DFT results

compound, space group, case, functional, remark, result
β-Si₃N₄(0001) with 6.0 NH₂/nm² and 6.0 NH/nm², -, "band of the rock of SiH3 bonded to N (mixed with the skeletal bend at Si bonded to four N; the higher in wavenumber of 2 such; one mode per cell) at the reacting site after the step N-H* + SiH3(NiPr2) → N-SiH3* + HNiPr2, 1.5 nm² supercell", DFT-PBEsol, such values missed their lab check in r2SCAN+rVV10; the product may have lower forms, harmonic wavenumber 789 cm-1
α-cristobalite SiO2(101) with 2.4 OSiMe3 and 2.4 OH per nm², -, "band of the umbrella of CH3 bonded to Si (12 modes per cell), 1.6 nm² cell", DFT-PBEsol, such values missed their lab check in r2SCAN+rVV10; one of several forms of this termination, harmonic wavenumber (intensity-weighted mean) 1207 cm-1
4H-SiC, P63mc, "Si on C's site next to vanadium (V, which isn't a vacancy) on Si's site, 4H polytype, charge +2, Cs symmetry, local vibrational mode: the 2nd highest of 5, mostly of atoms other than the defect's Si, in a phonon gap", HSE06 at r2SCAN's lattice, "its lab check passed, but had no case like this", harmonic wavenumber 713 cm-1
gaseous MnBr2⁻, -, "quintet, anion of: manganese dibromide", ωB97X-D3(BJ), -, harmonic wavenumber (mode 1 of 4 in ascending order) 73 cm-1; harmonic wavenumber (mode 2 of 4 in ascending order) 73 cm-1; harmonic wavenumber (mode 3 of 4 in ascending order) 174 cm-1; harmonic wavenumber (mode 4 of 4 in ascending order) 326 cm-1
(110)-oriented silicon with hydrogen surface termination outside the reaction site, -, "band of the antisymmetric Si-Cl stretch of Cl bonded to Si (one mode per cell) at the reacting site after the step SiH2Cl2(g) → SiHCl2* + H* (at two bonded surface atoms (bare Si and bare Si)), 1.3 nm² supercell", r2SCAN+rVV10, the product may have lower forms, harmonic wavenumber 554 cm-1; harmonic wavenumber with D in place of H 541 cm-1
hydroxylated m-HfO₂(1̄11) with 2.3 terminal and 2.3 bridging OH groups per nm², -, "band of the antisymmetric Mo-C stretch of C bonded to Mo and O (mixed with the skeletal bend at Hf bonded to seven O; the higher in wavenumber of 2 such; 2 modes per cell) at the reacting site after the step Mo(CO)6 → Mo(CO)5* + CO, 1.3 nm² supercell", DFT-PBEsol, such values missed their lab check in r2SCAN+rVV10; the product may have lower forms, harmonic wavenumber (intensity-weighted mean) 450 cm-1
gaseous ICl3, -, name: iodine trichloride, ωB97X-D3(BJ), -, harmonic wavenumber (mode 1 of 6 in ascending order) 116 cm-1; harmonic wavenumber (mode 2 of 6 in ascending order) 122 cm-1; harmonic wavenumber (mode 3 of 6 in ascending order) 174 cm-1; harmonic wavenumber (mode 4 of 6 in ascending order) 316 cm-1; harmonic wavenumber (mode 5 of 6 in ascending order) 339 cm-1; harmonic wavenumber (mode 6 of 6 in ascending order) 409 cm-1
hexagonal gallium nitride, -, "Al substitutional on Ga next to interstitial H, charge +1, Cs symmetry, local vibrational mode: the 3rd highest of 6, in a phonon gap", PBEsol at r2SCAN's lattice, "its lab check passed, but had no case like this", harmonic wavenumber 497 cm-1
hydroxylated α-Al₂O₃(0001) with a bridging OH density of 15.3 nm⁻², -, "band of the Mo-O stretch of O bonded to two Al and Mo (mixed with the skeletal bend at Al bonded to six O; one mode per cell) at the reacting site after the step O-H* + MoOCl4 → O-MoOCl3* + HCl, 1.4 nm² supercell", DFT-PBEsol, "such values missed their lab check in r2SCAN+rVV10; the product may have lower forms; less sure, as it couples to atoms that were held", harmonic wavenumber 732 cm-1
gaseous SnOI2, -, name: diiodooxotin, ωB97X-D3(BJ), -, harmonic wavenumber (mode 1 of 6 in ascending order) 61 cm-1; harmonic wavenumber (mode 2 of 6 in ascending order) 120 cm-1; harmonic wavenumber (mode 3 of 6 in ascending order) 139 cm-1; harmonic wavenumber (mode 4 of 6 in ascending order) 216 cm-1; harmonic wavenumber (mode 5 of 6 in ascending order) 247 cm-1; harmonic wavenumber (mode 6 of 6 in ascending order) 864 cm-1
gaseous La(NH2), -, name: amidolanthanum, ωB97X-D3(BJ), -, harmonic wavenumber (mode 1 of 6 in ascending order) 287 cm-1; harmonic wavenumber (mode 2 of 6 in ascending order) 456 cm-1; harmonic wavenumber (mode 3 of 6 in ascending order) 548 cm-1; harmonic wavenumber (mode 4 of 6 in ascending order) 1522 cm-1; harmonic wavenumber (mode 5 of 6 in ascending order) 3532 cm-1; harmonic wavenumber (mode 6 of 6 in ascending order) 3625 cm-1
AlN(101̄0) fully covered with Al–NH₂ and N–H groups (one adsorbate per top-layer Al or N), -, "band of the Al-N stretch of NH2 bonded to Al (mixed with the rock of NH2 bonded to Al; motion of the slab's own bonds; the higher in wavenumber of 2 such; one mode per cell) at the reacting site before the step N-H* + Hf(NMe2)4 → N-Hf(NMe2)3* + HNMe2, 0.9 nm² supercell", DFT-PBEsol, -, harmonic wavenumber 750 cm-1